Computed values

Compound & Symmetry & Case & Theory & Remark & Result \\
\hline
SnTiS3Se & Imm2, no. 44 & (110) facet, 5.0 Å film & r²SCAN+SOC & - & density of states within about 0.2 eV of the Fermi energy 0.245 states/eV per atom \\
K2Li2PbO4 & C2/m & neutral Li vacancy, 27-atom cell, from the pure elements & AM05 & doubtful: it includes the strain energy of another functional's geometry & E_f 4.13 eV \\
Sn2HfS6 & C2/m, no. 12 & ultrathin sheet, 1 layer & r²SCAN & doubtful: it includes the strain energy of another functional's geometry & E_form -0.90 eV/atom \\
AlLiP2S6 & C2/c, no. 15 & ultrathin sheet, 2 layers & r²SCAN & - & ionization potential 6.71 eV \\
Ni3C & P6322 & neutral C interstitial, 24-atom cell & vdW-DF3-opt1 & - & density of states within about 0.4 eV of the Fermi energy 0.523 states/eV per atom \\
Ga6Mn5 & Immm, no. 71 & (010) facet, 9.2 Å film & HSE & doubtful: it includes the strain energy of another functional's geometry & surface energy 1.05 J/m² \\
Cd2La2PSbO2 & P4mm, no. 99 & neutral antisite Cd on the Sb sublattice, 32-atom cell, from the pure elements & r²SCAN & doubtful & E_f 1.87 eV \\
Nb2CoSi2 & C2/m & - & r²SCAN & - & calculated VBM–CBM gap 0.00 eV \\
ZrNi2Ge2 & I4/mmm, no. 139 & (100) facet, 5.7 Å film & BEEF-vdW & doubtful: it includes the strain energy of another functional's geometry & surface energy 1.80 J/m² \\
CoFe2Mn & Pmm2, no. 25 & (110) facet, 10.2 Å film & r²SCAN & doubtful & DOS spin polarization near EF -42.34 % \\
Hg2Cd3STe4 & P1, no. 1 & (010) facet, 9.0 Å film & SevenNet-l3i5+D3(BJ) (machine-learned potential) & - & surface energy 0.31 J/m² \\
La2PbTiO6 & R3 & Cu substituting for Pb, 1 in 4 & GGA-PBEsol & - & net μ_spin per cell 1 μB; largest local magnetic moment (spin contribution) 0.372 μB \\
A15 AuV3 & Pm-3n, no. 223 & Fe dopant on a vanadium site, 1 in 24 & LDA & - & density of states within about 0.4 eV of the Fermi energy 1.377 states/eV per atom; DOS spin polarization near EF -2.15 %; largest local magnetic moment (spin contribution) 1.220 μB \\
Ni7Fe5 & C2/m, no. 12 & - & r²SCAN & - & density of states within about 0.4 eV of the Fermi energy 0.738 states/eV per atom; DOS spin polarization near EF -60.65 %; modulus of rigidity (Hill average) 64.95 GPa; VRH Young's modulus 175.4 GPa; largest local magnetic moment (spin contribution) 3.034 μB; νH 0.350 \\
Sn3In4O12 & P1, no. 1 & - & MVS & - & median optical excitation energy 9.556 eV \\
Pb3CdSn3Te7 & P1 & neutral Te vacancy (site 7 of 7), 28-atom cell & r²SCAN & - & calculated maximum gap around the Fermi energy 0.202 eV; calculated energy gap between occupied and unoccupied states 0.202 eV \\